Q: What does r2SCAN+rVV10 give for a shorted capacitor of wurtzite Al0.67Sc0.33N (0001) on Pt(111) and under W(110) (8 cation planes thick, ordered alloy with zigzag chains of the rarer cation, fcc Pt and bcc W strained to fit the film, abrupt single-domain model, polarized away from the top interface, at the interface that the polarization points toward) (remark: not checked against measurements; an electrode reconstructed)?
A: The N_contacts/A for Al(film)–Pt(electrode) is 7.2 per nm², the smallest interatomic separation between film-side Al and electrode-side Pt is 2.52 Å, the average Al(film)–Pt(electrode) contact distance is 2.53 Å, the N_contacts/A for Sc(film)–Pt(electrode) is 14.5 per nm², the smallest interatomic separation between film-side Sc and electrode-side Pt is 2.66 Å and the average Sc(film)–Pt(electrode) contact distance is 3.12 Å.